Computed values

| crystal | space group | system | method | result |
|---|---|---|---|---|
| LiAg2P | Fm-3m | - | DFT-PBE | density of states within about 0.2 eV of the Fermi level 0.121 states/eV per atom |
| NiAs-type molybdenum mononitride | - | - | RPBE | density of states within about 0.2 eV of the Fermi level 0.805 states/eV per atom |
| PtPdSi2 | P21 | on the lattice of CoPdSi2 | DFT-PBEsol | density of states within about 0.2 eV of the Fermi level 0.258 states/eV per atom |
| ScNb₃ | P2/m | uniaxially strained by -3% along [100] | DFT-PBE | density of states within about 0.2 eV of the Fermi level 1.351 states/eV per atom; uniaxial stress, positive in tension -2.467 GPa |
| IrPtSi2 | Pmn21 | - | DFT-PBEsol | density of states within about 0.2 eV of the Fermi level 0.132 states/eV per atom |
| ordered In₀.₇₅Al₀.₂₅Sb₀.₇₅As₀.₂₅ | Pmmm | uniaxially strained by -0.8% along [100] | DFT-PBEsol | density of states within about 0.2 eV of the Fermi level 0.484 states/eV per atom |
| Ga | I-43d | +1.5% uniaxial strain along [110] | DFT (LDA) | density of states within about 0.2 eV of the Fermi level 0.435 states/eV per atom |
| In2AuSb | F-43m | on the lattice of Li2AuSb | DFT-PBE | density of states within about 0.2 eV of the Fermi level 0.431 states/eV per atom; mean Fermi velocity 9.294 10⁵ m/s |